An In atom (neighbours O at 2.04, 2.07, 2.15 and 2.16 Å; nearest metal Ga at 3.10 Å; 2.19 Å from the defect) at an O vacancy (charge +1; the missing O was bonded to 2 In and 1 Ga; nearest metals In at 2.0 Å, In at 2.2 Å, Ga at 2.8 Å, Zn at 3.8 Å and Zn at 4.0 Å) in underdense amorphous InGaZnO$_{4}$ of density 5.53 g/cm³ was studied in LAK on r2SCAN geometries (remark: not checked against measurements; a learned potential made the glass; the isotropic part lacks core polarization; this form is never the stable one in HSE06), where its isotropic ¹¹⁵In hyperfine coupling equals 560 MHz, its principal ¹¹⁵In hyperfine value (smallest in size) equals 519 MHz, its principal ¹¹⁵In hyperfine value (middle in size) equals 526 MHz and its principal ¹¹⁵In hyperfine value (largest in size) equals 635 MHz. A Ti$_\text{Y}$ center in cubic yttrium oxide (charge +1, on the Y site with 6 O at 2.28 Å, atom: Y with 6 O at 2.24 to 2.37 Å, 3.5 Å from the defect) was studied in PBEsol ΔSCF on r2SCAN geometries (remark: such values missed their lab check, which had only other elements), where its core-level Y 3d binding-energy shift (relative to the same site in the perfect crystal) equals 0.35 eV and its core-level Y 3d binding-energy shift (relative to the mean over Y's sites in the perfect crystal) equals 0.33 eV. the gas-phase dissociative ionization e⁻ + BMe2(OiPr) → BMe(OiPr)⁺ + CH3 + 2 e⁻ was studied in CCSD(T)//ωB97X-D3(BJ) (remark: not checked against measurements), where its thermochemical threshold energy at 0 K equals 9.80 eV. Within r2SCAN ΔSCF, an In atom (with a share of the trapped electrons; neighbours O at 2.14, 2.15, 2.30 and 2.46 Å; nearest metal In at 2.79 Å; 4.9 Å from the defect) at interstitial H (charge -1; as a hydroxyl; nearest metals In at 2.5 Å, Zn at 2.7 Å, Zn at 2.7 Å, Zn at 2.7 Å and Zn at 2.7 Å) in In-Ga-Zn oxide (amorphous, 1:1:4 metal atomic ratio) (remark: not checked against measurements; a learned potential made the glass; metals trap two of the electrons, and in HSE06 such forms are almost never as stable as charge +1; includes a lasting rearrangement of the glass; without the cell's charged background, about 0.2 eV higher per unit of positive charge) is found to have a core-level In 3d binding-energy shift (relative to its element's mean in the defect-free film) of -0.14 eV. the gas-phase reaction RuF6 + SiH4 → RuHF5 + SiH3F was studied in ωB97M(2)//PBE0-D3(BJ) (remark: not checked against measurements; a species has a lower, rearranged form), where its reaction enthalpy at 298 K equals -135.5 kJ/mol. The reaction Ge2H6(g) → GeH3* + GeH3* (dissociative adsorption) at the two atoms of one dimer (bare Si and bare Si) on Si(001) 2×1 surface, H-terminated away from the reaction site, with one Sb atom in the nearest top-layer site of the same kind not bonded to the reaction site (Sb left uncapped by H, simulation cell 2.36 nm² in area) was studied in r2SCAN+rVV10, where its zero-point correction to the adsorption energy before reaction equals 0.01 eV and its zero-point correction to the reaction energy (from the separated reactants to the product) equals 0.04 eV. Within r2SCAN-D4//ωB97X-D3(BJ), the gas-phase NbF$_{5}$ + SiH(CH$_{3}$)$_{3}$ ligand-exchange product complex before dissociation into NbHF$_{4}$ and SiF(CH$_{3}$)$_{3}$ (total electron spin 0) (remark: not checked against measurements) is found to have an enthalpy at 298 K relative to the separated reactants of -21.8 kJ/mol. Within r2SCAN+rVV10, O$_{3}$ on dried a-SiO$_{2}$, free OH density 1.4 × 10¹⁴ cm⁻², with strained, exposed Si (undissociated, 0.69 molecules/nm²) (remark: this method missed its lab check; one small patch, and a learned potential made the glass; the surface is metastable, as it has a lower form) is found to have an adsorption energy (negative if bound) of -0.72 eV.